Calculated properties

Within r2SCAN meta-GGA, Ta3Nb2Ru(310) (C2/m, No. 12) is found to have a work function of 4.6 eV.
Within r2SCAN meta-GGA, RuIr3O8(013) (Immm, No. 71) is found to have a work function of 5.7 eV.
FeB-type hafnium monoboride(102) (Pnma, No. 62) was studied in DFT-LDA, where its work function equals 4.3 eV.
Within r2SCAN meta-GGA, LaRu4B4(310) (P42/n, No. 86) is found to have a work function of 4.1 eV.
Within r2SCAN meta-GGA, Sn4As3(10-14) (R-3m, No. 166) is found to have a work function of 4.3 eV.
Within r2SCAN meta-GGA, TiNb4C4(310) (I4/m, No. 87) is found to have a work function of 3.7 eV.
The (221) surface of VTc (Pm-3m) was studied in r2SCAN meta-GGA, where its work function equals 4.1 eV.
Hf2NiAl3(11-20) (R-3m, No. 166) (NM calculation) was studied in r2SCAN meta-GGA, where its work function equals 4.3 eV.
Within r2SCAN meta-GGA, Ti2W(21-30) (P-3m1, No. 164) is found to have a work function of 4.1 eV.
LaMg5Ga2(121) (Immm, No. 71) was studied in r²SCAN+rVV10, where its work function equals 3.8 eV.
Ca2TmCu6Ge6(133) (Fmmm, No. 69) was studied in r2SCAN meta-GGA, where its work function equals 4.1 eV.
Within r2SCAN meta-GGA, Sc2IrGa8(113) (P4/mmm, No. 123) is found to have a work function of 4.5 eV.